Calculated properties

monoclinic Cu₃AsSe₃S (Cm, monoclinic) by r²SCAN => elastic tensor component C44 39.0 GPa, elastic tensor component C55 38.6 GPa, elastic tensor component C66 18.5 GPa, elastic tensor component C15 0.0 GPa, elastic tensor component C25 1.5 GPa, elastic tensor component C35 0.7 GPa
CuIn2GeO6 (P1) by r²SCAN => elastic tensor component C11 308 GPa, elastic tensor component C12 161 GPa, elastic tensor component C13 106 GPa, elastic tensor component C22 291 GPa, elastic tensor component C23 102 GPa, elastic tensor component C33 220 GPa
CaLaZnSi3 (Fmmm) by r²SCAN => elastic tensor component C44 50.6 GPa, elastic tensor component C55 59.6 GPa, elastic tensor component C66 59.4 GPa
monoclinic Rb₂MoO₂S₂ (C2/c, monoclinic) by r2SCAN+rVV10 => elastic tensor component C46 1.0 GPa
monoclinic Ta₂PdS₆ (C2/m, monoclinic) by r2SCAN+rVV10 => elastic tensor component C44 23.7 GPa, elastic tensor component C55 19.0 GPa, elastic tensor component C66 11.0 GPa, elastic tensor component C15 5.2 GPa, elastic tensor component C25 2.6 GPa, elastic tensor component C35 19.9 GPa
CaPt4Ga6 (P-6m2) by r²SCAN => elastic tensor component C11 172 GPa, elastic tensor component C12 118 GPa, elastic tensor component C13 122 GPa, elastic tensor component C33 160 GPa, elastic tensor component C44 46.2 GPa
orthorhombic WIr₅ (Cmmm, orthorhombic) by r²SCAN => elastic tensor component C44 254 GPa, elastic tensor component C55 286 GPa, elastic tensor component C66 252 GPa
triclinic C₂₀H₁₆Cl₂N₄O₈Pt (P1̄, triclinic) by r2SCAN+rVV10 => elastic tensor component C11 27.8 GPa, elastic tensor component C12 16.8 GPa, elastic tensor component C13 14.1 GPa, elastic tensor component C22 26.9 GPa, elastic tensor component C23 17.0 GPa, elastic tensor component C33 25.7 GPa
troilite (FeS) (P-62c) by r²SCAN => elastic tensor component C11 135 GPa, elastic tensor component C12 56.4 GPa, elastic tensor component C13 53.1 GPa, elastic tensor component C33 173 GPa, elastic tensor component C44 16.2 GPa
monoclinic BaAgBiTe₃ (P2₁/m, monoclinic) by r2SCAN+rVV10 => elastic tensor component C44 17.2 GPa, elastic tensor component C55 13.7 GPa, elastic tensor component C66 34.1 GPa, elastic tensor component C15 -2.9 GPa, elastic tensor component C25 -1.2 GPa, elastic tensor component C35 0.8 GPa
orthorhombic Tb₂Ni₃Si₅ (Ibam, orthorhombic) by r²SCAN => elastic tensor component C44 99.9 GPa, elastic tensor component C55 87.9 GPa, elastic tensor component C66 109 GPa
monoclinic YAg₂ScS₄ (P2/m, monoclinic) by r²SCAN (remark: elastically unstable) => elastic tensor component C46 -1.0 GPa
monoclinic CaAu₂Al₃ (C2/m, monoclinic) by r²SCAN => elastic tensor component C44 47.0 GPa, elastic tensor component C55 33.4 GPa, elastic tensor component C66 42.7 GPa, elastic tensor component C15 -2.2 GPa, elastic tensor component C25 5.1 GPa, elastic tensor component C35 -3.1 GPa
tetragonal Y₂HfIr₃ (P4/mmm, tetragonal) by r²SCAN => elastic tensor component C11 214 GPa, elastic tensor component C12 116 GPa, elastic tensor component C13 132 GPa, elastic tensor component C33 241 GPa, elastic tensor component C44 60.7 GPa, elastic tensor component C66 59.4 GPa
hexagonal La₃PdPt₂Sn₃ (P6̄2m, hexagonal) by r²SCAN => elastic tensor component C11 144 GPa, elastic tensor component C12 58.3 GPa, elastic tensor component C13 76.7 GPa, elastic tensor component C33 154 GPa, elastic tensor component C44 48.2 GPa
monoclinic Sr₃SbAs (P2₁/c, monoclinic) by r2SCAN+rVV10 => elastic tensor component C44 22.0 GPa, elastic tensor component C55 14.5 GPa, elastic tensor component C66 19.0 GPa, elastic tensor component C15 -0.5 GPa, elastic tensor component C25 -1.1 GPa, elastic tensor component C35 -6.3 GPa
CaEu2SbO6 (P21/c) by r²SCAN => elastic tensor component C44 76.0 GPa, elastic tensor component C55 65.5 GPa, elastic tensor component C66 71.2 GPa, elastic tensor component C15 1.7 GPa, elastic tensor component C25 13.2 GPa, elastic tensor component C35 -16.4 GPa
triclinic C₈H₈N₁₈O₈ (P1̄, triclinic) by r2SCAN+rVV10 => elastic tensor component C44 15.5 GPa, elastic tensor component C55 8.5 GPa, elastic tensor component C66 16.3 GPa, elastic tensor component C14 0.5 GPa, elastic tensor component C15 3.1 GPa, elastic tensor component C16 -18.8 GPa
monoclinic Ba₃Mg₇In₂ (P2/m, monoclinic) by r²SCAN => elastic tensor component C46 3.7 GPa
monoclinic NaAu(SO₄)₂ (P2₁/c, monoclinic) by r²SCAN => elastic tensor component C46 1.4 GPa
PtGaTaO6 (P42nm) by r²SCAN => elastic tensor component C11 297 GPa, elastic tensor component C12 226 GPa, elastic tensor component C13 173 GPa, elastic tensor component C33 466 GPa, elastic tensor component C44 106 GPa, elastic tensor component C66 213 GPa
rhombohedral CaBi₂SnO₆ (R3, rhombohedral) by r²SCAN => elastic tensor component C15 -15.7 GPa
hexagonal Zr₃Ni₂RhZn₃ (P6̄2m, hexagonal) by r²SCAN => elastic tensor component C11 214 GPa, elastic tensor component C12 127 GPa, elastic tensor component C13 124 GPa, elastic tensor component C33 157 GPa, elastic tensor component C44 66.3 GPa
monoclinic C₆H₆N₂O₈U (Pc, monoclinic) by r2SCAN+rVV10 => elastic tensor component C44 15.0 GPa, elastic tensor component C55 22.5 GPa, elastic tensor component C66 14.8 GPa, elastic tensor component C15 -10.0 GPa, elastic tensor component C25 -0.9 GPa, elastic tensor component C35 -22.8 GPa
triclinic Y₁₁Nb₃O₂₄ (P1, triclinic) by r²SCAN => elastic tensor component C24 -7.6 GPa, elastic tensor component C25 -3.2 GPa, elastic tensor component C26 3.3 GPa, elastic tensor component C34 -16.6 GPa, elastic tensor component C35 13.3 GPa, elastic tensor component C36 -0.7 GPa
MnCoIr6 (P4/mmm) by r²SCAN => elastic tensor component C11 560 GPa, elastic tensor component C12 123 GPa, elastic tensor component C13 213 GPa, elastic tensor component C33 480 GPa, elastic tensor component C44 223 GPa, elastic tensor component C66 131 GPa
tetragonal MgZr₂ (I4/mmm, tetragonal) by r²SCAN => elastic tensor component C11 127 GPa, elastic tensor component C12 18.0 GPa, elastic tensor component C13 41.5 GPa, elastic tensor component C33 102 GPa, elastic tensor component C44 45.3 GPa, elastic tensor component C66 8.9 GPa
monoclinic PtGeTe₄ (C2/m, monoclinic) by r2SCAN+rVV10 => elastic tensor component C11 61.8 GPa, elastic tensor component C12 55.5 GPa, elastic tensor component C13 35.1 GPa, elastic tensor component C22 126 GPa, elastic tensor component C23 25.1 GPa, elastic tensor component C33 115 GPa
tetragonal CaPtGe₃ (I4mm, tetragonal) by r²SCAN => elastic tensor component C11 121 GPa, elastic tensor component C12 71.6 GPa, elastic tensor component C13 78.6 GPa, elastic tensor component C33 139 GPa, elastic tensor component C44 31.7 GPa, elastic tensor component C66 28.2 GPa
monoclinic Cu₂Zn₈Al (C2/m, monoclinic) by r²SCAN (remark: elastically unstable) => elastic tensor component C44 -1.1 GPa, elastic tensor component C55 28.8 GPa, elastic tensor component C66 40.0 GPa, elastic tensor component C15 -0.9 GPa, elastic tensor component C25 0.0 GPa, elastic tensor component C35 -13.7 GPa
monoclinic Ni₂PdZn₈ (C2/m, monoclinic) by r²SCAN => elastic tensor component C11 188 GPa, elastic tensor component C12 122 GPa, elastic tensor component C13 72.4 GPa, elastic tensor component C22 170 GPa, elastic tensor component C23 107 GPa, elastic tensor component C33 221 GPa
triclinic C₁₂H₆N₄ (P1̄, triclinic) by r2SCAN+rVV10 => elastic tensor component C11 17.9 GPa, elastic tensor component C12 5.8 GPa, elastic tensor component C13 12.3 GPa, elastic tensor component C22 17.6 GPa, elastic tensor component C23 17.8 GPa, elastic tensor component C33 97.2 GPa